HSE06-D3(BJ)//r2SCAN+rVV10 gives the reaction O-H* + O-InCl2* → (O)2InCl* + HCl (later ligand exchange; following O-H* + InCl3 → O-InCl2* + HCl; the grafted In is bonded to one O and one OH of the surface) on a-SiO2 (4.1 OH/nm²) (computational cell spanning 1.45 nm^2) (remark: may be largely strain; one patch of a glass that a learned potential made) a computed band gap of the thin slab after the reaction step (surface states included, any gas-phase product removed) of 5.78 eV, a slab HOMO energy vs. vacuum after reaction (any gas-phase product removed) of -8.89 eV and a vacuum-aligned lowest empty level of the slab after reaction and purge of any gaseous product of -3.11 eV.
HSE06-D3(BJ)//r2SCAN+rVV10 predicts that the etch step F2(g) → F (on a further Ge and a further Ge) + F (on the site's neighbour Ge), with the surface's Ge-Ge parted (the first reaction of F2 near the Ge-Ge back bond of (*Ge)2(*GeF)GeF) on Ge(100)-(2×1):F with one F per dimer atom (lateral cell size: 1.28 nm²) (remark: its k-points omit Γ, so the gap may be too wide) has a computed gap between the highest occupied and lowest unoccupied levels of the thin slab before reaction, including surface states of 1.75 eV, an E_HOMO (slab, before reaction, vs. vacuum) of -7.60 eV, a position of the slab's lowest empty level prior to reaction, with the vacuum level set to zero of -5.85 eV, a computed thin-slab band gap including surface states at the transition state of 1.47 eV and a computed thin-slab band gap including surface states with the products adsorbed of 1.60 eV.
HSE06-D3(BJ)//r2SCAN+rVV10 predicts that the etch step *GeBr2 + HBr(g) → *GeBr2-Br + H (on 1 O) (HBr splitting its H-Br bond; once the site has reacted with 2 HBr) on bare rutile GeO2(110) (1.07 nm² cell) (remark: sensitive to the slab's thickness) has a computed gap between the highest occupied and lowest unoccupied levels of the thin slab before reaction, including surface states of 3.37 eV, an E_HOMO (slab, before reaction, vs. vacuum) of -8.19 eV, a position of the slab's lowest empty level prior to reaction, with the vacuum level set to zero of -4.82 eV and a computed thin-slab band gap including surface states at the transition state of 2.34 eV.
HSE06-D3(BJ)//r2SCAN+rVV10 predicts that the reaction Al(CH3)3(g) → Al(CH3)2* + CH3* (dissociative adsorption; the two halves go to neighbouring atoms of two dimers in one row) at whichever two nearby dimer atoms give the lowest path (bare Si and bare Si) on clean Si(001)-2×1 (2.36 nm² cell) (remark: a state with two lone dangling bonds may have a lower, spin-polarized form; its k-points omit Γ, so the gap may be too wide) has a computed band gap of the thin slab with adsorbed products (surface states included) of 0.89 eV.
r2SCAN+rVV10 gives the reaction OH* + H2O2 → OOH* + H2O (surface group's replacement) on a-InGaZnO4 (6.9 OH/nm²) (computational cell spanning 1.16 nm^2) (remark: one patch of a glass that a learned potential made) a computed gap between the highest occupied and lowest unoccupied levels of the unreacted thin slab (surface states included) of 1.87 eV, a computed band gap of the thin slab at the transition state (surface states included) of 1.28 eV and a computed band gap of the thin slab after the reaction step (surface states included, any gas-phase product removed) of 1.83 eV.
HSE06-D3(BJ)//r2SCAN+rVV10 predicts that the reaction N-H* + N-Ta(NMe2)4* → (N)2Ta(NMe2)3* + HNMe2 (later ligand exchange; following N-H* + Ta(NMe2)5 → N-Ta(NMe2)4* + HNMe2; the grafted Ta is bonded to one NH of the surface) on (0001) surface of β-Si3N4 covered with NH2 (6.0 nm⁻²) and NH (6.0 nm⁻²) (computational cell spanning 1.50 nm^2) has a computed gap between the highest occupied and lowest unoccupied levels of the unreacted thin slab (surface states included) of 4.13 eV, a pre-reaction HOMO level of the slab relative to E_vac of -4.94 eV, a slab ε_LUMO referenced to the vacuum level (before reaction) of -0.81 eV and a computed band gap of the thin slab at the transition state (surface states included) of 3.92 eV.
HSE06-D3(BJ)//r2SCAN+rVV10 predicts that the etch step *Mg + *OH + HI(g) → *Mg-I + H2O(g) (HI turning OH into H2O) on hydroxylated MgO(111) with 13.1 bridging OH per nm² (lateral cell size: 0.91 nm²) has a computed gap between the highest occupied and lowest unoccupied levels of the thin slab before reaction, including surface states of 3.84 eV, an E_HOMO (slab, before reaction, vs. vacuum) of -4.51 eV, a position of the slab's lowest empty level prior to reaction, with the vacuum level set to zero of -0.67 eV, a computed band gap E_g of the thin slab after reaction (surface states included, any gas-phase product removed) of 3.41 eV, a slab HOMO energy vs. vacuum after reaction, with any gas-phase product removed of -6.18 eV and a lowest unoccupied eigenvalue of the reacted slab, referenced to the vacuum level, with no gas-phase products present of -2.77 eV.
HSE06-D3(BJ)//r2SCAN+rVV10 predicts that the reaction F* + H* → HF(g) (recombinative desorption) at two neighbouring top atoms (C-F and C-H) on otherwise H-covered diamond(111) (0.88 nm² cell) (remark: a structure isn't fully relaxed; its k-points omit Γ, so the gap may be too wide) has a computed band gap of the thin slab after the reaction step (surface states included, any gas-phase product removed) of 2.77 eV, a slab HOMO energy vs. vacuum after reaction (any gas-phase product removed) of -4.34 eV and a vacuum-aligned lowest empty level of the slab after reaction and purge of any gaseous product of -1.58 eV.